First-principles data

Q: What does r2SCAN meta-GGA give for Fe₃Ni₇ (space group C2/m, No. 12)?
A: The elastic tensor component C44 is 134 GPa, the elastic tensor component C55 is 69.2 GPa, the elastic tensor component C66 is 139 GPa, the elastic tensor component C15 is 26.3 GPa, the elastic tensor component C25 is 8.1 GPa and the elastic tensor component C35 is -24.2 GPa.

Task: estimate the r2SCAN meta-GGA result for MnFeAl₄ (space group P4/mmm, No. 123).
Answer: elastic tensor component C11 175 GPa, elastic tensor component C12 83.0 GPa, elastic tensor component C13 87.7 GPa, elastic tensor component C33 175 GPa, elastic tensor component C44 160 GPa and elastic tensor component C66 116 GPa

Task: estimate the r2SCAN meta-GGA result for Y₆Al₃O (space group Cmc2₁, No. 36).
Answer: elastic tensor component C11 108 GPa, elastic tensor component C12 32.6 GPa, elastic tensor component C13 45.5 GPa, elastic tensor component C22 118 GPa, elastic tensor component C23 35.0 GPa and elastic tensor component C33 79.4 GPa

Task: estimate the r2SCAN meta-GGA result for Ba3Au2Si4 (space group C2/m).
Answer: elastic tensor component C44 33.9 GPa, elastic tensor component C55 38.7 GPa, elastic tensor component C66 34.7 GPa, elastic tensor component C15 -4.1 GPa, elastic tensor component C25 -7.7 GPa and elastic tensor component C35 -9.6 GPa

Task: estimate the r2SCAN meta-GGA result for CaY2Ni4Ga2 (space group C2/m).
Answer: elastic tensor component C11 121 GPa, elastic tensor component C12 64.2 GPa, elastic tensor component C13 64.2 GPa, elastic tensor component C22 171 GPa, elastic tensor component C23 80.8 GPa and elastic tensor component C33 148 GPa

Task: estimate the r2SCAN meta-GGA result for La4Cu2Au5 (space group P2/m).
Answer: elastic tensor component C44 20.5 GPa, elastic tensor component C55 17.3 GPa, elastic tensor component C66 21.3 GPa, elastic tensor component C15 5.4 GPa, elastic tensor component C25 -3.2 GPa and elastic tensor component C35 3.7 GPa

Task: estimate the r2SCAN meta-GGA result for Mn₃Sn₂Se₂ (space group R3̄m, No. 166).
Answer: elastic tensor component C11 72.8 GPa, elastic tensor component C12 19.7 GPa, elastic tensor component C13 32.5 GPa, elastic tensor component C33 116 GPa, elastic tensor component C44 30.3 GPa and elastic tensor component C14 -2.0 GPa

Q: What does r2SCAN meta-GGA give for CuInHfSe₃ (space group Cmcm, No. 63)?
A: The elastic tensor component C11 is 102 GPa, the elastic tensor component C12 is 20.8 GPa, the elastic tensor component C13 is 14.3 GPa, the elastic tensor component C22 is 49.2 GPa, the elastic tensor component C23 is 17.4 GPa and the elastic tensor component C33 is 121 GPa.

Task: estimate the r2SCAN+rVV10 result for Ba₂SrLaS₄ (space group P2/m, No. 10).
Answer: elastic tensor component C46 17.1 GPa

Task: estimate the r2SCAN+U result for NiPdO₃ (space group Imm2, No. 44).
Answer: elastic tensor component C11 313 GPa, elastic tensor component C12 63.2 GPa, elastic tensor component C13 121 GPa, elastic tensor component C22 402 GPa, elastic tensor component C23 69.8 GPa and elastic tensor component C33 224 GPa

Q: What does r2SCAN meta-GGA give for AgZn₄In (space group F4̄3m, No. 216)?
A: The elastic tensor component C11 is 98.7 GPa, the elastic tensor component C12 is 67.5 GPa and the elastic tensor component C44 is 14.2 GPa.

Task: estimate the r2SCAN+U result for Ba₂Mn₃O₈ (space group C2/m, No. 12).
Answer: elastic tensor component C44 63.0 GPa, elastic tensor component C55 66.0 GPa, elastic tensor component C66 15.3 GPa, elastic tensor component C15 11.8 GPa, elastic tensor component C25 5.0 GPa and elastic tensor component C35 -5.9 GPa

Q: What does r2SCAN+U give for CdV2O4 (space group I41/a)?
A: The elastic tensor component C16 is 0.9 GPa.

Task: estimate the r2SCAN meta-GGA result for SnW₂O₈ (space group P2/c, No. 13).
Answer: elastic tensor component C46 -0.8 GPa

Task: estimate the r2SCAN meta-GGA result for tetragonal NbRu.
Answer: elastic tensor component C11 346 GPa, elastic tensor component C12 202 GPa, elastic tensor component C13 203 GPa, elastic tensor component C33 338 GPa, elastic tensor component C44 49.7 GPa and elastic tensor component C66 55.1 GPa

Q: What does r2SCAN meta-GGA give for Sc2Ir3Sn2 (space group R3m)?
A: The elastic tensor component C11 is 278 GPa, the elastic tensor component C12 is 121 GPa, the elastic tensor component C13 is 106 GPa, the elastic tensor component C33 is 261 GPa, the elastic tensor component C44 is 76.7 GPa and the elastic tensor component C14 is -0.2 GPa.